Simulation summary

* TiSr₆O₈ (Fm3̄m), chlorine incorporated on the oxygen sublattice (ClO), site 24e at 0.2 0 0: r²SCAN with HSE06 band edges (remark: further charges may be stable) emission width at 300 K (hole capture at charge 0) 0.71 eV
* CuHfSiAs(100) (P4/nmm), CuHfSiAs-terminated, with CuHfSiAs beneath: r2SCAN outer atoms move out from slab middle (As) 0.24 Å, outer atoms move out from slab middle (Cu) -0.14 Å, outer atoms move out from slab middle (Hf) -0.25 Å, outer atoms move out from slab middle (Si) -0.08 Å
* RbMoO₆I (Pna2₁), tantalum incorporated on the molybdenum sublattice (TaMo): r²SCAN with HSE06 band edges unpaired electrons (charge +1) 0.00, unpaired electrons (charge 0) 1, unpaired electrons (charge -1) 0.00
* Ta₂Ba₂O₇(010) (Cmcm), terminated by 2 O, with Ba beneath, from the bulk band edges: r2SCAN ionization energy 7.27 eV
* rhombohedral AlLaO₃ (R3̄c), complex of silicon incorporated on the aluminum sublattice and a missing lanthanum atom (SiAl–VLa): PBE0 (remark: the host may rearrange around Si_Al–v_La(+1)) binding energy (positive if they attract) (Si_Al(+1) + v_La(0) → Si_Al–v_La(+1)) 0.12 eV
* Ca3Fe3N5 (P-1), (10-1) surface, ending in Ca over Fe, from the bulk band edges: r2SCAN electron affinity 1.64 eV
* NbAlBa₂O₆ (Fm3̄m), neutral missing aluminum atom (VAl), Al-rich: r2SCAN unrelaxed formation energy 14.52 eV, change of net moment 1 μB
* RbH₃Se (Pmc2₁): r²SCAN+rVV10 (remark: The exfoliation energy lies outside the usual range, so it may be wrong) exfoliation energy 3.9 meV/Å², exfoliation energy 10 meV/atom, exfoliation energy without relaxing the layer 4.8 meV/Å², exfoliation energy from a better stacking 8.5 meV/Å², layer ionisation energy 4.45 eV